Computed values

| compound | theory | remark | minimum energy thermochemically required for the reaction at 0 K [eV] |
|---|---|---|---|
| the gas-phase ion-pair formation e⁻ + Ti(SiMe3)Cl3 → Ti(SiMe3)Cl2⁺ (rearranged) + Cl⁻ + e⁻ | B2GP-PLYP-D3(BJ)//ωB97X-D3(BJ) | not checked against measurements; a ground state's spin is unsure | 7.84 |
| Si⁺ + NiPr₂ + 2e⁻ product channel in the electron ionization of gas-phase Si(NiPr₂) | r²SCAN-D4//ωB97X-D3(BJ) | not checked against measurements | 12.02 |
| gas-phase dissociative ionization e⁻ + LaHEt2 → LaHEt⁺ + C2H5 + 2 e⁻ | r²SCAN-D4//ωB97X-D3(BJ) | not checked against measurements | 7.58 |
| the gas-phase dissociative ionization e⁻ + ScH → Sc + H⁺ + 2 e⁻ | PBE0-D3(BJ)//ωB97X-D3(BJ) | not checked against measurements; a ground state's spin is unsure | 15.94 |